First-principles data

underdense amorphous InGaZnO$_4$ of density 5.24 g/cm³, Ga atom (neighbours O at 1.82, 1.86 and 1.94 Å; nearest metal Zn at 2.83 Å; 1.87 Å from the defect) with the most spin in its sphere at an O vacancy (charge +1; the missing O was bonded to 1 Ga and 2 Zn; nearest metals Ga at 1.9 Å, Zn at 2.3 Å, Zn at 2.3 Å, Zn at 3.1 Å and In at 3.7 Å) by HSE06 on r2SCAN geometries (remark: a learned potential made the glass; this form is never the stable one in HSE06) => net s spin on the atom (in its PAW sphere) 0.148 electrons, net p spin on the atom (in its PAW sphere) 0.119 electrons, net d spin on the atom (in its PAW sphere) 0.006 electrons
gas-phase reaction Co(MeCp)(chd) → Co(chd) + MeCp, chd: 1,3-cyclohexadiene by a collision-limit estimate on PBE0-D3(BJ) (remark: not checked against measurements; a ground state's spin is unsure) => log10 of an upper bound on the high-pressure rate constant in s⁻¹ (200 °C) -21.0, log10 of an upper bound on the high-pressure rate constant in s⁻¹ (300 °C) -13.6, log10 of an upper bound on the high-pressure rate constant in s⁻¹ (400 °C) -8.4
amorphous SiO2 with 1.4 free OH per nm², etch step (*O)3Si(OH) + HF(g) + HF(g) → (*O)3SiF + HF(g) + H2O(g) (HF replacing OH, with a second HF as the proton's relay), at the Si that starts bonded to O at 1.62, O at 1.64, O at 1.64 and O at 1.66 Å, whose 1.62 Å bond breaks, 1.45 nm² cell by HSE06-D3(BJ)//r2SCAN+rVV10 (remark: not checked against measurements; one patch of a glass that a learned potential made; one site of one small amorphous model; the surface is metastable, as it has a lower form) => co-adsorption energy of both molecules before reaction (negative if bound) -0.89 eV
ferroelectric t-BaTiO$_3$(001) (space group P4mm) between O-terminated RuO$_2$(110) electrodes in short circuit, 11 cation planes thick, ending in TiO2, rutile RuO2 strained to fit the film, abrupt single-domain model, at the interface that the polarization points away from by r2SCAN+rVV10 (remark: not checked against measurements) => areal density of contacts from the film's Ti to the electrode's Ru 12.7 per nm², shortest length of contacts from the film's Ti to the electrode's Ru 3.28 Å, mean length of contacts from the film's Ti to the electrode's Ru 3.39 Å